Compound  Theory  Remark  Result
single Ni adatom on a free-standing pristine 1T-PtS₂ monolayer  rev-vdW-DF2 on r2SCAN+rVV10 geometries  not checked against measurements; may not be converged  activation energy for penetration of the sheet from the site where it lands 2.39 eV
single Ti atom on freestanding 1T-PtS₂ monolayer with two S vacancies at nearest sites on opposite faces  HSE06+rVV10 on r2SCAN+rVV10 geometries  not checked against measurements; may not be converged; the empty opening is metastable; a trap on the path costs more to leave  activation energy for penetration of the sheet from the site where it lands 0.39 eV
single Au atom on freestanding 1T-TiS₂ monolayer with two S vacancies at nearest sites on opposite faces  RPBE on r2SCAN+rVV10 geometries  not checked against measurements; the empty opening is metastable; leaving the opening costs more  activation energy for penetration of the sheet from the site where it lands 1.49 eV
one Cs atom on free-standing graphene with a four-atom hole (one C and its three neighbours)  RPBE on r2SCAN+rVV10 geometries  not checked against measurements  activation energy for penetration of the sheet from the site where it lands 7.56 eV
single vanadium adatom on suspended monolayer GaS without defects  r2SCAN+rVV10  not checked against measurements; a trap on the path costs more to leave; assumes that the spin changes freely  activation energy for penetration of the sheet from the site where it lands 0.81 eV
single Re atom on unsupported 1H-phase MoS₂ monolayer with a pore left by removing one Mo and its full shell of six S  HSE06+rVV10 on r2SCAN+rVV10 geometries  not checked against measurements; the empty opening is metastable; a trap on the path costs more to leave; leaving the opening costs more  activation energy for penetration of the sheet from the site where it lands 0.49 eV
Cu adatom on monolayer 1H-MoS₂ (free-standing, one S vacancy in the upper face) under 2% biaxial tension  rev-vdW-DF2 on r2SCAN+rVV10 geometries  not checked against measurements  penetration barrier from above, relative to the landing site 3.95 eV; energy barrier for penetration through the sheet from below, measured from the landing site 2.81 eV
one Al atom on a free-standing trigonal-prismatic (1H) MoS₂ monolayer with two adjacent S top-bottom pairs missing  rev-vdW-DF2 on r2SCAN+rVV10 geometries  not checked against measurements; a trap on the path costs more to leave; leaving the opening costs more  activation energy for penetration of the sheet from the site where it lands 1.08 eV
isolated Ti atom on substrate-free 1H-WS₂ single layer with a through-thickness S divacancy, one S atom missing from each face at the same lateral site  r2SCAN+rVV10  not checked against measurements  activation energy for penetration of the sheet from the site where it lands 4.37 eV
isolated K atom on substrate-free 1H-WSe₂ single layer with a through-thickness Se divacancy, one Se atom missing from each face at the same lateral site  RPBE on r2SCAN+rVV10 geometries  not checked against measurements; the top is a crossing of two electronic states; the highest hop lies on one face, not in the crossing  activation energy for penetration of the sheet from the site where it lands 6.64 eV
single Pd atom on freestanding 1T-HfSe₂ monolayer with two Se vacancies at nearest sites on opposite faces  rev-vdW-DF2 on r2SCAN+rVV10 geometries  not checked against measurements; the empty opening is metastable; leaving the opening costs more  activation energy for penetration of the sheet from the site where it lands 0.90 eV
single iron adatom on suspended monolayer GaSe without defects  RPBE on r2SCAN+rVV10 geometries  not checked against measurements; a trap on the path costs more to leave  activation energy for penetration of the sheet from the site where it lands 0.09 eV
one Ru atom on free-standing monolayer 1T-HfSe2 with one Se vacancy in the upper face  rev-vdW-DF2 on r2SCAN+rVV10 geometries  not checked against measurements; may not be converged; a trap on the path costs more to leave; assumes that the spin changes freely  penetration barrier from above, relative to the landing site 0.54 eV; energy barrier for penetration through the sheet from below, measured from the landing site 1.18 eV
individual Ag atom on a free-standing 1H-WS₂ membrane with a single-atom W vacancy  rev-vdW-DF2 on r2SCAN+rVV10 geometries  not checked against measurements; leaving the opening costs more  activation energy for penetration of the sheet from the site where it lands 0.02 eV
one Al atom on free-standing monolayer 1H-WS2 with two neighbouring empty S columns  r2SCAN+rVV10  not checked against measurements; leaving the opening costs more  activation energy for penetration of the sheet from the site where it lands 1.61 eV
lone yttrium atom on a free-standing one-layer 1T-SnS₂ membrane with one missing S atom in the top face  r2SCAN+rVV10  not checked against measurements; a trap on the path costs more to leave; from below, a trap on the path costs more to leave  penetration barrier from above, relative to the landing site 0.71 eV; energy barrier for penetration through the sheet from below, measured from the landing site 1.56 eV